First-principles data

Formula, Space group, System, expt., Theory, Calculated band gap Eg [eV]
Mn₅B₂Sn, I4/mcm, -, -, SCAN+rVV10, 0.00
ScN, P4₂/mnm, lattice fixed to that of GaN, unstrained ScN (Fm-3m): band gap = 0.9 eV, hybrid DFT (HSE06), 2.79
HfZrN2O, I4mm, -, -, MS-B86bl, 1.95
RbCrTe2O8, P-3, -, -, hybrid DFT (HSE06), 3.39